[LDA] BeCu2SnS4 (I-42m): formation enthalpy = -0.63 eV/atom
[MACE-MPA-0 (machine-learned potential)] LaSc2NC2 (P-3m1, #164): formation enthalpy = -0.51 eV/atom
[PBEsol] CaTaP2 (R-3m, #166): Debye temperature derived from elastic moduli = 397.9 K
[LC-ωPBE] CsRbCu4V2S8 (Pm, #6): compression modulus = 23 GPa
[r2SCAN] AlB2-type MgB2 (P6/mmm), +1.5% uniaxial strain along [11-20]: density of states within about 0.2 eV of the Fermi energy = 0.221 states/eV per atom, Fermi-surface average of vF = 8.660 10⁵ m/s, strain energy per atom = 3.034 meV atom⁻¹, σ (uniaxial, tension positive) = 6.565 GPa
[PBEsol] VGe (Cm, #8), at 3 GPa: mean atomic volume = 14.7 A^3/atom
[HSE06] HfNbMo2N4 (P2/m), on the lattice of HfZrMo2N4: density of states within about 0.2 eV of the Fermi energy = 0.349 states/eV per atom
[HSE06] AlGa3P2Bi2 (C2, #5): formation enthalpy = -0.25 eV/atom